Compound  Symmetry  Case  Theory  Remark  Result
BaSrIrMg  R3m, rhombohedral  +2.4% equibiaxial strain in (0001)  vdW-DF2  -  density of states within about 0.2 eV of the Fermi level 0.724 states/eV per atom; mean Fermi velocity 3.871 10⁵ m/s
Ti3Cr2  I4/mmm, tetragonal  -  DFT (PBEsol)  -  density of states within about 0.2 eV of the Fermi level 1.685 states/eV per atom
TaNb2Mo3  P2/m  -1.5% biaxial strain in the (001) plane, other dimensions held  DFT (PBEsol)  -  density of states within about 0.2 eV of the Fermi level 0.599 states/eV per atom; energy relative to the unstrained cell 13.35 meV/atom; mean in-plane stress, positive in tension -8.423 GPa
Cr2Hf2C3  R3m  -1% biaxial strain in the (10-10) plane  TASK  doubtful: the average over energy may be far from the value at the Fermi level itself, and can even change the other way  density of states within about 0.2 eV of the Fermi level 0.213 states/eV per atom
PdAu5In2  Pmm2, orthorhombic  -  r2SCAN meta-GGA  -  density of states within about 0.2 eV of the Fermi level 0.300 states/eV per atom
NbNi3  Pmmn  +2.25% shear strain between [010] and [100]  BEEF-vdW  -  density of states within about 0.2 eV of the Fermi level 0.645 states/eV per atom
Mn5Ga  Cmmm, orthorhombic  -  DFT-LDA  -  density of states within about 0.2 eV of the Fermi level 1.154 states/eV per atom; spin polarisation near the Fermi level 36.71 %; largest spin moment on one atom 2.422 μB
SbAl2NAs2  Imm2, orthorhombic  lattice fixed to that of SbGa2NAs2  HSE06 hybrid DFT  -  density of states within about 0.2 eV of the Fermi level 0.236 states/eV per atom
BaSrHg2Sb2  P-3m1  -  SCAN  -  density of states within about 0.2 eV of the Fermi level 0.334 states/eV per atom
W2AlPt  Pmmm, orthorhombic  -  DFT (PBEsol)  -  density of states within about 0.2 eV of the Fermi level 0.510 states/eV per atom; mean Fermi velocity 3.552 10⁵ m/s
Ni7Zn  Fm-3m, cubic  -  DFT-LDA  -  density of states within about 0.2 eV of the Fermi level 1.312 states/eV per atom; spin polarisation near the Fermi level -59.30 %; largest spin moment on one atom 0.463 μB
LiRhSi2  P4/nmm, tetragonal  -  HSE06 hybrid DFT  -  density of states within about 0.2 eV of the Fermi level 0.214 states/eV per atom
CoTa  Pm-3m, cubic  -  r2SCAN+SOC  not the ground state  density of states within about 0.2 eV of the Fermi level 0.301 states/eV per atom; largest spin moment on one atom 1.670 μB; largest orbital moment on one atom, in size 0.096 μB
Co2IrAl4  R-3m, rhombohedral  -  r2SCAN meta-GGA  -  density of states within about 0.2 eV of the Fermi level 0.587 states/eV per atom; shear modulus (Hill average) 98.60 GPa; Young's modulus (Hill average) 247.6 GPa; elastic constant C11 323.1 GPa; elastic constant C12 109.0 GPa; elastic constant C13 86.67 GPa
W2Ag  Fmmm, orthorhombic  -  r2SCAN+rVV10  -  density of states within about 0.2 eV of the Fermi level 0.655 states/eV per atom; mean Fermi velocity 5.427 10⁵ m/s
TiW4  I4/m, tetragonal  -  DFT (PBEsol)  -  density of states within about 0.2 eV of the Fermi level 0.549 states/eV per atom; shear modulus (Hill average) 117.3 GPa; Young's modulus (Hill average) 307.8 GPa; elastic constant C11 428.5 GPa; elastic constant C12 208.2 GPa; elastic constant C13 178.4 GPa